DFT results

LDA gives AlB2P3 (P3m1) a calculated E_gap of 0.16 eV.